First-principles data

Rh migration by the vacancy mechanism in TaN (P-6m2) (on Ta's site, paired with a vacancy of Ta) was studied in optB86b-vdW on r²SCAN geometries (remark: the same calculation in r2SCAN missed its lab check), where its activation energy of diffusion at a fixed vacancy concentration equals 2.74 eV.
One impact of a neutral 35 eV Ar atom on structurally reorganized variant of NH2- and NH-bearing amorphous Si3N4 (0 K slab, normal-incidence trajectory whose line lies 1.12 Å from N 4.2 Å under the top and 0.41 Å from Si 5.2 Å under the top) was studied in r²SCAN molecular dynamics (remark: not checked against measurements; one trajectory, not a mean; a learned potential made the glass), where its reflected Ar kinetic energy equals 3.06 eV, its percentage of initial kinetic energy retained by the reflected argon equals 8.7 %, its outgoing angle of the reflected argon atom with respect to the surface normal equals 12 ° and its θ_scat of reflected Ar (measured from the incident direction) equals 168 °.